Calculations on the reaction O-H* + HfCl4 → O-HfCl3* + HCl at a full inhibitor layer of acetic acid (bound by AcOH + OH* → C2H3O2* + H2O; 5.6 per nm²), less one molecule per cell, on Cu<sub>2</sub>O(100) surface bearing 5.6 bridging OH groups per nm², representing the native oxide of copper (in-plane cell area 1.43 nm²) with r2SCAN+rVV10 (remark: not checked against measurements; an unconfirmed saddle) yield a transition-state energy (relative to the separated reactants) of -0.49 eV, an activation barrier (from the adsorbed state) of 1.37 eV and a shift of the transition-state energy by the inhibitor (inhibited less uninhibited surface, each at its best site) of 0.43 eV.